First-principles data

At the ωB97M-V/SMD//B3LYP-D4 level, the aqueous cleavage of the Si-O bond of Si(OSi(OH)3)F2-OSi(OH)3 (a cluster model of SiO2) by F⁻ (3 further explicit waters, etchant at 1 mol/L, associative path) (remark: this method missed its lab check) shows an electronic energy of the entrance-channel complex relative to the separated-reactant asymptote of -87.5 kJ/mol, an E_el(TS1, Si-F formation) − E_el(separated reactants) of -79.3 kJ/mol, a ΔE_el (separated reactants → INT1 adduct) of -104.3 kJ/mol, a relative electronic energy of TS2 (Si–O bond forming, separated reactants = 0) of -78.0 kJ/mol, an electronic energy change on forming the second intermediate (an adduct) from the isolated reactants of -89.2 kJ/mol and an E(TS3) − E(separated reactants) for the step with 2 H transfers of -50.3 kJ/mol.

According to ωB97M-V/SMD//B3LYP-D4, the aqueous oxidation of the Si-H bond of SiH2(GeH3)-H (a cluster model of SiGe) by H2O2 (3 further explicit waters, etchant at 1 mol/L, multistep oxidation) (remark: this method missed its lab check) has an electronic energy of the entrance-channel complex relative to the separated-reactant asymptote of -17.4 kJ/mol, an electronic energy of the first transition structure (Si–O formation accompanied by 2 H transfers) measured from the reactants at infinite separation of 57.5 kJ/mol, an electronic energy of INT (adduct) relative to infinitely separated reactants of 56.5 kJ/mol, an electronic energy of the second transition state relative to the separated reactants (H-O forms, Si-H breaks and O-O breaks) of 102.5 kJ/mol and a ΔE_el(separated reactants → product complex) of -447.9 kJ/mol.

According to ωB97M-V/SMD//B3LYP-D4, the aqueous cleavage of the B-F bond of [B(OH)3-F]⁻ by acid hydrolysis with H3O⁺ (3 further explicit waters, etchant at 1 mol/L, dissociative path) (remark: this method missed its lab check) has an electronic energy of the entrance-channel complex relative to the separated-reactant asymptote of -79.8 kJ/mol, an electronic energy of the first transition state relative to the separated reactants (B-F breaks and H transfer) of -37.9 kJ/mol, an electronic energy of the intermediate relative to the separated reactants (with the bond broken and nothing in its place) of -72.5 kJ/mol, an electronic energy of the second transition state relative to the separated reactants (B-O forms and H transfer) of -35.3 kJ/mol and a ΔE_el(separated reactants → product complex) of -48.2 kJ/mol.

According to ωB97M-V/SMD//B3LYP-D4, the aqueous cleavage of the Zr-O bond of ZrF3-OZr(OH)3 (a cluster model of ZrO2) by H2O2 (keeping its O-O bond) (3 further explicit waters, etchant at 1 mol/L, a path on which the metal first binds the new group) (remark: this method missed its lab check; includes the metal's uptake of water; the metal may hold too few waters; forms with a further bridge, which can be much lower, were left out) has an electronic energy of the entrance-channel complex relative to the separated-reactant asymptote of -134.8 kJ/mol, an E_el(TS1, Zr-O formation) − E_el(separated reactants) of -110.5 kJ/mol, an electronic energy of the first intermediate (bond intact, new non-water ligand on the metal) relative to the separated reactants of -138.9 kJ/mol, an electronic energy of the hydrogen-transfer transition state (TS2) referenced to the infinitely separated reactants of -133.3 kJ/mol, a relative electronic energy of intermediate 2 with the bond uncleaved and a new ligand other than water at the metal center (separated reactants = 0) of -177.5 kJ/mol and an electronic energy of the third transition state relative to the separated reactants (Zr-O forms and H transfer) of -174.2 kJ/mol.

At the ωB97M-V/SMD//B3LYP-D4 level, the GeF3-H + HO2⁻ reaction (Ge–H oxidation in water) (3 further explicit waters, etchant at 1 mol/L, multistep oxidation) (remark: this method missed its lab check) shows an electronic energy of the entrance-channel complex relative to the separated-reactant asymptote of -18.9 kJ/mol, a ΔE_el (separated reactants → INT1 adduct) of -63.5 kJ/mol, an electronic energy of TS2 (4 H transfers) relative to the separated reactants of -30.2 kJ/mol, an electronic energy change on forming the second intermediate (an adduct) from the isolated reactants of -128.6 kJ/mol, a relative electronic energy of TS3 (Ge–O bond forming, separated reactants = 0) of -116.3 kJ/mol and an electronic energy change from the isolated reactants to intermediate 3 (adduct) of -122.4 kJ/mol.

At the ωB97M-V/SMD//B3LYP-D4 level, GeH(SiH3)(OH)–SiH3 + H2O (aqueous Ge–Si cleavage, SiGe cluster model) (3 further explicit waters, in pure water, direct path with no adduct) (remark: this method missed its lab check) shows an electronic energy of the entrance-channel complex relative to the separated-reactant asymptote of -31.5 kJ/mol, an electronic energy of the transition state relative to the separated reactants (Ge-O forms, Ge-Si breaks and H transfer) of 123.4 kJ/mol and a ΔE_el(separated reactants → product complex) of -40.2 kJ/mol.

At the ωB97M-V/SMD//B3LYP-D4 level, F⁻ attack on Si(CH2SiH3)(OH)2-CH2SiH3 (a cluster representing SiC or SiCO) with Si–C cleavage in water (3 further explicit waters, etchant at 1 mol/L, associative path) (remark: this method missed its lab check) shows an electronic energy of the entrance-channel complex relative to the separated-reactant asymptote of -54.2 kJ/mol, an E_el(TS1, Si-F formation) − E_el(separated reactants) of -16.4 kJ/mol, an electronic energy of INT (adduct) relative to infinitely separated reactants of -26.6 kJ/mol, a ΔE(TS2, Si–C cleavage + H transfer) vs. separated reactants of 74.6 kJ/mol and a ΔE_el(separated reactants → product complex) of -118.4 kJ/mol.

At the ωB97M-V/SMD//B3LYP-D4 level, the aqueous cleavage of the Si-C bond of Si(OH)3-C(SiH3)3 (a cluster model of SiC or SiCO) by water (3 further explicit waters, in pure water, direct path with no adduct) (remark: this method missed its lab check) shows an electronic energy of the entrance-channel complex relative to the separated-reactant asymptote of -40.5 kJ/mol, an electronic energy of the transition state relative to the separated reactants (Si-O forms, Si-C breaks and 4 H transfers) of 72.7 kJ/mol and a ΔE_el(separated reactants → product complex) of -106.1 kJ/mol.